Mo2N (molybdenum nitride) in R-3m, (11-20)-oriented surface, 7.3 Å film by r2SCAN (remark: doubtful: it includes the strain energy of another functional's geometry) => surface energy 2.97 J/m²
GaAl3N4 (gallium aluminum nitride) in P3m1, (11-20)-oriented surface, 4.7 Å film by PET-OMAD-S (machine-learned potential) => surface energy 2.28 J/m²
Mn3Sn in P63/mmc, (0001) surface, 4.3 Å film by LDA (remark: doubtful: it includes the strain energy of another functional's geometry) => surface energy 2.30 J/m²
β-NiAl(110) slab, 14.3 Å film by EAM (force field) => surface energy 1.89 J/m²
MgZnO2 (magnesium zinc oxide) in Pmc2_1, (010)-oriented surface, 5.6 Å film by revPBE+D3(BJ) (remark: doubtful: it includes the strain energy of another functional's geometry) => surface energy 1.69 J/m²
alpha-Zr(11-20) slab in P6_3/mmc, 9.7 Å film by PBEsol (remark: doubtful: it includes the strain energy of another functional's geometry) => surface energy 1.83 J/m² [observed: Zr (α (hcp), P63/mmc): mean surface energy = 1.9 J/m²]
intermetallic TiAl(010) slab in C2/m, 13.2 Å film by PBE (remark: doubtful: it includes the strain energy of another functional's geometry) => surface energy 1.84 J/m²
intermetallic AuCuSn2(010) slab in Imm2, 5.3 Å film by PET-OMat-S (machine-learned potential) => surface energy 0.83 J/m²